DFT results

formula	case	method	remark	harmonic-oscillator adsorption free energy at 10 Pa, 200 °C [eV]	harmonic-oscillator adsorption free energy at 10 Pa, 300 °C [eV]	harmonic-oscillator adsorption free energy at 10 Pa, 400 °C [eV]
SiHF3 adsorbed on Si-terminated C54-TiSi2(111)	-	rev-vdW-DF2	this method missed its lab check on binding energies; a pose with a barely broken bond is lower; some starts fell apart, so it may be short-lived	0.90	1.12	1.33
HCHO adsorbed on Ru(0001)	-	RPBE//rev-vdW-DF2	the same calculation in rev-vdW-DF2 missed its lab check on binding energies	0.71	0.97	1.22
adsorbed CH2CNH on Si-terminated TaSi2(10-12)	-	r²SCAN+rVV10//rev-vdW-DF2	the same calculation in rev-vdW-DF2 missed its lab check on binding energies	-1.18	-0.89	-0.60
Rh(MeCp)(chd) adsorbed on Rh(111)	chd: 1,3-cyclohexadiene	optB88-vdW//rev-vdW-DF2	the same calculation in rev-vdW-DF2 missed its lab check on binding energies	-0.08	0.19	0.45
SiCl4 adsorbed on Mo/Si-terminated tetragonal MoSi2(110)	-	r²SCAN+rVV10//rev-vdW-DF2	the same calculation in rev-vdW-DF2 missed its lab check on binding energies	-0.44	-0.21	0.02
N2 adsorbed on Mo(110)	-	RPBE//rev-vdW-DF2	the same calculation in rev-vdW-DF2 missed its lab check on binding energies	0.39	0.63	0.87
CH3NCH2(ads) on CoAl(110) with Al/Co termination	-	optB88-vdW//rev-vdW-DF2	the same calculation in rev-vdW-DF2 missed its lab check on binding energies	-0.54	-0.26	0.02
adsorbed SiF3I on Si-terminated NiSi2(111)	-	r²SCAN+rVV10//rev-vdW-DF2	the same calculation in rev-vdW-DF2 missed its lab check on binding energies	0.86	1.10	1.34
Al(MeCp)I2 adsorbed on Al/Sc-terminated Al3Sc(111)	-	optB88-vdW//rev-vdW-DF2	the same calculation in rev-vdW-DF2 missed its lab check on binding energies	-1.22	-0.95	-0.67
CH2CO on Co(0001)	-	rev-vdW-DF2	this method missed its lab check on binding energies	-0.14	0.13	0.39
MeCpH adsorbed on Ir(211)	MeCpH: 1-methylcyclopentadiene	optB88-vdW//rev-vdW-DF2	the same calculation in rev-vdW-DF2 missed its lab check on binding energies	-1.83	-1.53	-1.24
cyclic fragment cyclo[CH2CH2CH2CH2CH2CH2] adsorbed on Si-terminated WSi2(112) in its tetragonal form	-	optB88-vdW//rev-vdW-DF2	the same calculation in rev-vdW-DF2 missed its lab check on binding energies	0.54	0.77	0.98